Computed values

Compound	Space group	System	Theory	Calculated electronic band gap [eV]
orthorhombic AlTaO$_4$	No. 65	at the lattice parameters of GaTaO$_4$	RS-DDH	4.1
Hf4RhZn	P4/mmm	+3% biaxial strain in the (001) plane	TM	0.0
rhombohedral Ga$_2$TeS	No. 160	-	HSE06+D3(BJ)	1.2
BaGeO3	R-3	+1% biaxial strain in the (11-20) plane, other dimensions held	HISS	5.8
cubic Ba$_2$ZnSeO$_6$	No. 225	ε$_{biax}$ = +1.2% in the (001) plane	r2SCAN+D3(BJ)	0.2
hexagonal Y$_2$Ni$_2$Te	No. 187	ε$_{biax}$ = +2% in the (0001) plane	HSEsol+SOC	0.0
cubic ZnHg$_3$Se$_4$	No. 215	-	LDA	0.0
tetragonal PtZn	No. 129	-	HSE06	0.0